Within DFT (LDA), rhombohedral scandia(0001) (R-3c, rhombohedral) (slab thickness = 7.1 Å) is found to have an ionisation energy of 8.7 eV.
A neutral molybdenum antisite on the zirconium site (site 1 of 2) in rhombohedral Zr4MoC5 (R-3m, rhombohedral) (30 atoms/cell) was studied in DFT-PBE, where its average outward relaxation of the first-neighbor shell around the defect equals -0.077 Å and its largest host-atom relaxation distance equals 0.187 Å.
orthorhombic CdHgS2(100) (Pmn21, orthorhombic) (slab thickness = 8.5 Å) was studied in HSE06@PBE, where its EA equals 4.3 eV.
trigonal In6AsP2Sb3(10-10) (P31m, trigonal) (slab thickness = 20.1 Å) was studied in r2SCAN+D4, where its EA equals 4.4 eV.
The (010) surface of InSb (Pmmn) (8.8 Å film) was studied in DFT-PBEsol, where its work function Φ equals 4.4 eV. In the lab, InSb (F-43m) shows a work function of 4.77 eV (300 K, photoelectric emission).
Within optB86b-vdW, tetragonal tungsten digermanide (I4/mmm, tetragonal) is found to have a density of states N(E) averaged over approximately E_F ± 0.2 eV of 0.296 states/eV per atom and a mean carrier speed at the Fermi energy of 4.596 10⁵ m/s.
BaCaTiNbO6 (P4mm) was studied in DFT-PBE, where its atomic volume equals 13 Å3/atom.
Neutral hydrogen at an interstitial site in orthorhombic HfZr3O8 (Pmm2, orthorhombic) (24-atom cell, μ_i = μ_i(pure element)) was studied in DFT (r2SCAN), where its formation energy equals 3.1 eV.
Within DFT-PBE, monoclinic HZO(010) (Pc, monoclinic) (slab thickness = 15.1 Å) is found to have an ionisation energy of 7.1 eV.
Within DFT-PBE, tetragonal NbMoCr2N2 (P4mm, tetragonal) is found to have a density of states N(E) averaged over approximately E_F ± 0.2 eV of 0.428 states/eV per atom, a G_H of 148.9 GPa, a Hill-averaged Young's modulus of 381.5 GPa, an elastic modulus C11 of 521.0 GPa, an elastic modulus C12 of 264.8 GPa and an elastic modulus C13 of 136.4 GPa.
A neutral oxygen vacancy defect in tetragonal copper(II) oxide (P42/mmc, tetragonal) (32-atom supercell, O-rich conditions) was studied in DFT-PBE (remark: doubtful: it includes the strain energy of another functional's geometry), where its formation energy equals 1.8 eV.
Within DFT-PBE, a gallium-for-carbon substitution in monoclinic NaYC2O6 (C2, monoclinic) (1 out of 6) (remark: doubtful) is found to have an energy of substitution of 2.6 eV.
trigonal WTiN2(10-10) (P-3m1, trigonal) (slab thickness = 9.9 Å) was studied in DFT-PBE, where its density of states N(E) averaged over approximately E_F ± 0.2 eV equals 0.373 states/eV per atom.
A thin (001)-oriented layer of tungsten (thickness ~14 Å, Au replacing the outermost W atoms) was studied in DFT-PBE, where its work function Φ equals 4.8 eV.
Within hybrid DFT (HSE06), the (0001) surface of AlP (R-3m) (19.7 Å film) is found to have a work function Φ of 4.5 eV.
Within GW (G₀W₀@PBE), CuAu-type InGaP2 is found to have a calculated E_gap of 1.6 eV. In the lab, InGaP2 (phase not stated) shows a band gap of 1.8 eV.